First-principles data

| compound | symmetry | method | remark | formation energy [eV per atom] |
|---|---|---|---|---|
| Lu3TeS2 | P-3m1 | LDA | doubtful: it includes the strain energy of another functional's geometry | -1.75 |
| AuAgLa4Mg6 | Fmm2 | PBEsol | - | -0.21 |
| BaLu2O4 | Cmcm | r2SCAN+rVV10 | doubtful: it includes the strain energy of another functional's geometry | -3.61 |
| Na4BaP2 | R-3m | PBEsol | - | -0.52 |
| cobalt antimony sulfide | Pca2_1 | r2SCAN+rVV10 | - | -0.43 |
| In3Ga2P2Sb3 | R3m | r2SCAN+D4 | - | -0.19 |
| ZnSr2BaTe4 | P2/m | rSCAN | doubtful: it includes the strain energy of another functional's geometry | -1.43 |
| YNa2Ba | P4/mmm | r²SCAN | - | 0.29 |
| MgCu2O3 | Pmmn | r²SCAN | - | -1.42 |
| Hg2ZnSeTe2 | I-4m2 | LDA | - | -0.24 |
| SnCdSeTe | P3m1 | rVV10 | - | -0.28 |
| MgBa5 | P-62m | HSE06 | doubtful: it includes the strain energy of another functional's geometry | 0.11 |